According to r2SCAN meta-GGA, Er2CBi (P63/mmc) has a ΔEf of -0.8 eV atom⁻¹.